DFT-HSE06 run on a Ge dangling bond (backed by two Si and one Ge) with N in place of the Ge near the interface of SiO2 on relaxed Si0.5Ge0.5(001), 0.5 Å into the Si0.5Ge0.5 from interface 2 (remark: one site in one model) finished: net magnetic moment (spin only) in charge state 0 = 0.00 Bohr magnetons, N–Si bond length, the shortest bond of the N atom, in charge state 0 = 1.741 Å, net atomic charge on the N atom from IAO population analysis, charge state 0 = -0.97 e
DFT-HSE06 run on gallium dangling bond back-bonded to three N atoms with an H atom added, near the interface of Si3N4 on GaN(1-100), at a depth of 0.6 Å in the GaN from interface 1 (remark: one site in one model) finished: net magnetic moment (spin only) in charge state 0 = 0.00 Bohr magnetons
DFT-HSE06 run on a Si dangling bond (backed by two N and one O) with added S near the interface of Si4O5N2 on Si(001), 4.1 Å into the amorphous Si4O5N2 from interface 1 (remark: one site in one model; the passivant also bonds to other atoms; its rebonding leaves an atom further out short of a bond) finished: net magnetic moment (spin only) in charge state +1 = 0.00 Bohr magnetons, S–Si bond length, the shortest bond of the S atom, in charge state +1 = 2.092 Å, net atomic charge on the S atom from IAO population analysis, charge state +1 = -0.39 e
DFT-HSE06 run on O_i near the o-Hf0.5Zr0.5O2(100)/a-SiO2 interface, 0.4 Å into the orthorhombic Hf0.5Zr0.5O2 from interface 1, bonded to 1 Hf + 2 O at charge +2, bonded to 1 Hf + 1 Si + 1 Zr at charge -2 (remark: one site in one model) finished: net magnetic moment (spin only) in charge state +2 = 0.00 Bohr magnetons, shortest interatomic distance from the O atom to a bonded neighbor, O, charge state +2 = 1.391 Å, net atomic charge on the O atom from IAO population analysis, charge state +2 = 0.03 e
DFT-HSE06 run on V_O+F near the SiO2/relaxed Si0.25Ge0.75(001) interface, in the amorphous SiO2, 0.0 Å away from interface 1 (remark: one site in one model; its depth differs with its charge) finished: net magnetic moment (spin only) in charge state -1 = 0.00 Bohr magnetons, F–Si bond length, the shortest bond of the F atom, in charge state -1 = 1.602 Å, net atomic charge on the F atom from IAO population analysis, charge state -1 = -0.55 e
DFT-HSE06 run on interstitial O near the interface of amorphous La2O3 on amorphous SiO2, 3.3 Å into the amorphous La2O3 from interface 1, bonded to 3 La + 1 O at charge 0, bonded to 4 La at charge -2 (remark: one site in one model; the defect moves or rebonds away from this site) finished: net magnetic moment (spin only) in charge state -2 = 0.00 Bohr magnetons, O–La bond length, the shortest bond of the O atom, in charge state -2 = 2.337 Å, net atomic charge on the O atom from IAO population analysis, charge state -2 = -0.79 e
DFT-HSE06 run on near-interface C_Si defect in SiO2/4H-SiC(11-20), site bonded to 3 C + 1 O, 4H-SiC region, 0.9 Å from interface 1 (remark: one site in one model) finished: net magnetic moment (spin only) in charge state +1 = 1 Bohr magnetons, C–O bond length, the shortest bond of the C atom, in charge state +1 = 1.302 Å, net atomic charge on the C atom from IAO population analysis, charge state +1 = 0.41 e, Hirshfeld spin on the main spin-bearing atom, C, q = +1 = 0.55 Bohr magnetons
DFT-HSE06 run on O interstitial close to the Si(110)/SiO2 interface, 5.7 Å deep in amorphous SiO2 measured from interface 2, 0 state with 1 H and 1 O neighbours, -2 state with 1 H and 1 Si neighbours (remark: one site in one model) finished: net magnetic moment (spin only) in charge state -2 = 0.00 Bohr magnetons, O–H bond length, the shortest bond of the O atom, in charge state -2 = 1.090 Å, net atomic charge on the O atom from IAO population analysis, charge state -2 = -0.92 e
DFT-HSE06 run on H interstitial close to the Ge(110)/GeO2 interface, d = 1.8 Å from interface 2 into a-GeO2, bonding: 1 O (q = +1), 1 O (q = -1) (remark: one site in one model; its depth differs with its charge) finished: net magnetic moment (spin only) in charge state +1 = 0.00 Bohr magnetons, H–O bond length, the shortest bond of the H atom, in charge state +1 = 1.022 Å, net atomic charge on the H atom from IAO population analysis, charge state +1 = 0.38 e
DFT-HSE06 run on N substituting for the Si atom at a dangling-bond site (three Si back bonds) near the Si2N2O/Si(001) interface, 1.0 Å from interface 2 on the Si side (remark: one site in one model) finished: net magnetic moment (spin only) in charge state 0 = 0.00 Bohr magnetons, N–Si bond length, the shortest bond of the N atom, in charge state 0 = 1.871 Å, net atomic charge on the N atom from IAO population analysis, charge state 0 = -0.94 e
DFT-HSE06 run on O at an interstitial site near the interface between HfO2/SiO2 and strained Si0.75Ge0.25(001) (in-plane lattice parameter of Si), 0.0 Å into the Si0.75Ge0.25 from interface 1, the upper (001) face of Si0.75Ge0.25 against SiO2, bonded to 2 Si at charge 0, bonded to 2 Si at charge -2 (remark: one site in one model; the defect moves or rebonds away from this site) finished: net magnetic moment (spin only) in charge state 0 = 0.00 Bohr magnetons, O–Si bond length, the shortest bond of the O atom, in charge state 0 = 1.617 Å, net atomic charge on the O atom from IAO population analysis, charge state 0 = -0.91 e
HSE06+D3(BJ) run on a W vacancy near the interface of amorphous HfO2 on monolayer WS2, 3.1 Å into the monolayer WS2 from interface 2, at a site bonded to 6 S (remark: one site in one model) finished: net magnetic moment (spin only) in charge state -4 = 0.00 Bohr magnetons, shortest S–S internuclear distance across the vacancy with defect charge q = -4 = 3.01 Å
DFT-HSE06 run on H interstitial close to the Ge(001)/HfO2 interface, 0.2 Å into the Ge from interface 1, the upper (001) face of Ge against HfO2, bonded to 1 O at charge +1, bonded to 1 O at charge -1 (remark: one site in one model; its rebonding leaves an atom further out short of a bond) finished: net magnetic moment (spin only) in charge state 0 = 1 Bohr magnetons, H–Ge bond length, the shortest bond of the H atom, in charge state 0 = 1.538 Å, net atomic charge on the H atom from IAO population analysis, charge state 0 = -0.07 e, Hirshfeld spin on the main spin-bearing atom, Ge, q = 0 = 0.40 Bohr magnetons
DFT-HSE06 run on interstitial H near the Al2SiO5/GaN(0001) interface, 3.3 Å into amorphous Al2SiO5 from interface 2, N face (000-1) of GaN against Al2SiO5, bonded to 1 O at charge +1 and to 2 Al at charge -1 (remark: one site in one model) finished: net magnetic moment (spin only) in charge state 0 = 1 Bohr magnetons, net atomic charge on the H atom from IAO population analysis, charge state 0 = 0.04 e, Hirshfeld spin on the main spin-bearing atom, H, q = 0 = 0.68 Bohr magnetons
DFT-HSE06 run on In interstitial at the a-SiO2/a-InGaZnO4 interface, structural model 2, d = 3.7 Å from interface 2 into a-SiO2, bonding: 4 O (q = +3), 1 O (q = +1) (remark: one site in one model) finished: net magnetic moment (spin only) in charge state +1 = 0.00 Bohr magnetons, In–O bond length, the shortest bond of the In atom, in charge state +1 = 2.401 Å, net atomic charge on the In atom from IAO population analysis, charge state +1 = 0.60 e
DFT-HSE06 run on Au adatom on freestanding 1L-WSe2 (2H, biaxial strain ε = +2%) (remark: such sites, shapes and spins missed their lab check) finished: total magnetic moment (spin only) in charge state +1 = 0.0 Bohr magnetons, d(Au–Se) to the nearest neighbour at q = +1 = 2.38 Å, vertical height of Au above the outermost atomic layer of the monolayer, charge state +1 = 2.27 Å, q_Bader(Au), charge state +1 = 0.21 e, total magnetic moment (spin only) in charge state 0 = 1 Bohr magnetons, d(Au–Se) to the nearest neighbour at q = 0 = 2.58 Å
HSE06-D3(BJ) on r²SCAN+rVV10 geometries run on one H2O molecule on free-standing graphene with a four-atom hole (one C and its three neighbours), in its physisorption well finished: total spin magnetic moment = 1 Bohr magnetons
DFT-HSE06 run on missing oxygen atom with 2 added hydrogen atoms near the interface of SiO2 with the polar faces of GaN, 2.5 Å into amorphous SiO2 from interface 1 (Ga face, (0001), of GaN) (remark: one site in one model; the defect moves or rebonds away from this site) finished: net magnetic moment (spin only) in charge state +2 = 0.00 Bohr magnetons
HSE06-D3(BJ) on r²SCAN+rVV10 geometries run on lone HCl molecule on free-standing monolayer 1H-MoS2 with one Mo and its full shell of six S neighbours removed, in a dissociated chemisorbed configuration (remark: one such state, which may not be the lowest) finished: total spin magnetic moment = 0.00 Bohr magnetons, magnitude of the largest atomic moment opposing the main one, in its PAW sphere = 0.68 Bohr magnetons, largest local magnetic moment (magnitude, within the PAW sphere) = 0.72 Bohr magnetons, calculated Γ-point band gap (74-atom sheet supercell) = 0.72 eV
r²SCAN+rVV10 run on one Kr atom on free-standing monolayer h-BN with a triangular 16-atom hole (ten B and six N) whose 12 rim atoms are replaced by O, the relaxed defect's two sides differ, and one is called the upper, in its physisorption well on the upper side finished: total spin magnetic moment = 0.00 Bohr magnetons
DFT-HSE06 run on interstitial H near the interface of Al2O3 on Si(001), 0.2 Å into the amorphous Al2O3 from interface 1, the upper (001) face of Si against Al2O3, bonded to 1 O at charge +1, bonded to 1 Si at charge -1 (remark: one site in one model) finished: net magnetic moment (spin only) in charge state -1 = 0.00 Bohr magnetons, H–Si bond length, the shortest bond of the H atom, in charge state -1 = 1.490 Å, net atomic charge on the H atom from IAO population analysis, charge state -1 = -0.15 e
HSE06+D3(BJ) run on vacant O site near the amorphous HfO2/monolayer MoS2 interface, z = 5.0 Å into a-HfO2 (z = 0 at interface 2), bonding neighbors: 3 Hf (remark: one site in one model; the defect moves or rebonds away from this site) finished: net magnetic moment (spin only) in charge state +2 = 0.00 Bohr magnetons, shortest Hf–Hf internuclear distance across the vacancy with defect charge q = +2 = 3.41 Å
DFT-HSE06 run on O vacancy with added H near the interface of SiO2 on Si0.75Ge0.25(110) strained to Si, in the amorphous SiO2, 0.3 Å away from interface 1 (remark: one site in one model) finished: net magnetic moment (spin only) in charge state +1 = 0.00 Bohr magnetons, H–Si bond length, the shortest bond of the H atom, in charge state +1 = 1.623 Å, net atomic charge on the H atom from IAO population analysis, charge state +1 = -0.18 e
DFT-HSE06 run on V_O–2F complex near the a-SiO2/β-Ga2O3(-201) interface, site 1.0 Å deep in the β-Ga2O3 layer from interface 1 (remark: one site in one model) finished: net magnetic moment (spin only) in charge state +1 = 1 Bohr magnetons, Hirshfeld spin on the main spin-bearing atom, O, q = +1 = 0.81 Bohr magnetons